Mg at the Σ11 (332) symmetric tilt boundary about [1-10] in fcc Al, solute coverage 0.89 atoms/nm² by GGA-PBEsol (remark: the same calculation in r2SCAN missed its lab check) => segregation energy from its most stable site in bulk Al (negative if bound) (most stable site) -0.23 eV